Computed values

compound, space group, case, functional, remark, net spin moment of the cell [μB], largest spin moment on one atom [μB]
LiIO3, P63, "neutral F interstitial, 30-atom cell", PBE, doubtful, 0.118, 0.066
GaIn3N4, P3m1, "neutral In monovacancy (site 1 of 3), calculated in a cell of 32 atoms", PBEsol, -, 2.953, 0.516
ZrNiF6, Fm-3m, "In atom occupying a Ni lattice site, 1 out of 4", PBEsol+U, "doubtful: the moment doesn't fit the electron count, so bands are partly filled on this k-mesh", 5.519, 1.703
Mo2SSe3, P3m1, "Sc atom occupying a Mo lattice site (next to 6 Se), 1 out of 8", LDA, doubtful, 0.001, 0.000
2H-WSe2, -, "neutral W monovacancy, biaxial ε∥ = +0.5% on (0001), 24 atoms/cell", rev-vdW-DF2, "doubtful: the moment doesn't fit the electron count, so bands are partly filled on this k-mesh", 0.749, 0.094
TlMo3Te3, P63/m, "neutral C interstitial, calculated in a cell of 28 atoms", PBEsol, "doubtful: the moment doesn't fit the electron count, so bands are partly filled on this k-mesh", 1.144, 0.094
HInO2, Pmn21, "Zn atom occupying an In lattice site, 1 out of 8", PBE, -, 1, 0.147
beta-Si3N4, -, "O atom occupying a N lattice site (site 1 of 2), 1 out of 16", PBEsol, doubtful, 0.000, 0.000